Computed values

Task: estimate the DFT (r2SCAN) result for Ga₂MgSr₂As₄ (#12).
Answer: formation energy from the elements -0.85 eV/atom

Q: What does PET-MAD-S 1.6 (machine-learned potential) give for Au5SbS4 (P-1)?
A: The formation energy from the elements is -0.05 eV/atom.

Task: estimate the rev-vdW-DF2 result for Ga₂Co₂S₅ (#194).
Answer: formation energy from the elements -0.60 eV/atom

Q: What does hybrid DFT (HSE06) give for SnCdK₂Br₆ (#146)?
A: The formation energy from the elements is -1.34 eV/atom.

Task: estimate the DFT (PBEsol) result for Co₆BaAs₂ (#123).
Answer: formation energy from the elements -0.26 eV/atom

Task: estimate the DFT (LDA) result for Zn₂SrTl₂S₄ (#12) (remark: doubtful: it includes the strain energy of another functional's geometry).
Answer: formation energy from the elements -0.94 eV/atom

Q: What does PET-OMAD-S (machine-learned potential) give for K4LiCuAsSb (Cm)?
A: The formation energy from the elements is -0.39 eV/atom.

Task: estimate the DFT (r2SCAN) result for PbZrPI (R3m).
Answer: formation energy from the elements -0.64 eV/atom

Task: estimate the MACE-MPA-0 (machine-learned potential) result for GaNi₂Mo (#123).
Answer: formation energy from the elements -0.20 eV/atom

Task: estimate the DFT (LDA) result for LiNa₂SbS₄ (#82).
Answer: formation energy from the elements -0.86 eV/atom

Q: What does DFT (r2SCAN) give for Ir₃Co₄Ru (#47) (remark: doubtful: it includes the strain energy of another functional's geometry)?
A: The formation energy from the elements is 0.14 eV/atom.

Task: estimate the hybrid DFT (HSE06) result for Bi₂ZrTi₃P₂ (#187) (P3m1-ordered, unlike-pair fraction 23%) (remark: doubtful: it includes the strain energy of another functional's geometry).
Answer: formation energy from the elements -0.92 eV/atom

Task: estimate the MS-B86bl result for Ni₅Zn (#189) (remark: doubtful: it includes the strain energy of another functional's geometry).
Answer: formation energy from the elements -0.03 eV/atom

Task: estimate the SOGGA result for Mg₅SrP₄ (#164).
Answer: formation energy from the elements -0.75 eV/atom

Q: What does hybrid DFT (HSE06) give for YBaAs (#139) (remark: doubtful: it includes the strain energy of another functional's geometry)?
A: The formation energy from the elements is -1.04 eV/atom.

Q: What does MACE-MPA-0 (machine-learned potential) give for Ga₂InSe₄ (#6) (remark: doubtful: it includes the strain energy of another functional's geometry)?
A: The formation energy from the elements is -0.47 eV/atom.